DFT results

compound & symmetry & system & functional & remark & theoretical E$_{gap}$ [eV] \\
\hline
monoclinic CuAlSeS & Cm, no. 8 & - & HSE06 hybrid DFT & doubtful & 0.4 \\
V5Pd & Cmmm & at 3 GPa & HSE06 hybrid DFT & - & 0.0 \\